SrRu2Si (Pmma) | r²SCAN | formation energy -0.12 eV/atom
Cr₂Mo₄O₉ (Pbcn) | r²SCAN+U | density 6.42 g/cm³ | energy above competing phases 62 meV/atom
Y2Zr4O11 (C2/m) | r²SCAN | shear modulus 100 GPa | Young's modulus 258 GPa [experimental value: (ZrO2)0.8(Y2O3)0.2 (alloy, cubic, Fm-3m): Young's modulus 185 GPa (single crystal, 293 K, static modulus, after annealing)]
Bi₂Sb₂Se₄Sn (0001) surface (P3̄m1) | r²SCAN+rVV10 | work function 3.74 eV
Hg₂Mg₁₀Pb₇Sr₂ (I4mm) | r²SCAN | magnetic moment 0.00 μB/atom
Rb₃SiTe₃ (C2/m) | HSE06 | computed least direct gap 2.83 eV
thallium orthosilicate (I4̄) | r²SCAN | formation energy -1.47 eV/atom
LiPt2Al (P21) | r²SCAN | volume 13.9 Å³/atom
C₂Ta₂V (R3̄m) | r²SCAN | magnetic moment 0.00 μB/atom
B₁₆Rh₉Sc₅Y₄Zr₂ (R3̄m) | r²SCAN | density 6.78 g/cm³ | energy above competing phases 43 meV/atom | cohesive energy 6.30 eV/atom | states at Fermi level 0.38 per eV per atom
Fe₅Mn (P6₃mc) | r²SCAN | volume 12.4 Å³/atom
Pd₃Te₂ (Cmcm) | r²SCAN | formation energy -0.34 eV/atom
zinc(II) oxide (I4/mcm) | r²SCAN | magnetic moment 0.00 μB/atom [experimental value: ZnO (P63mc): saturation moment per atom 0.0045 μB (298 K, defect-induced magnetism, 480 nm thick film, maximum versus thickness; bulk is diamagnetic, SQUID magnetometry)]
La2NiCuAl6 (I41md) | r²SCAN | formation energy -0.54 eV/atom
Ni₂O (Imma) | r²SCAN+U | shear modulus 49 GPa | Young's modulus 130 GPa
Ag₂O₄RuZn (C2/m) | r²SCAN | magnetic moment 0.25 μB/atom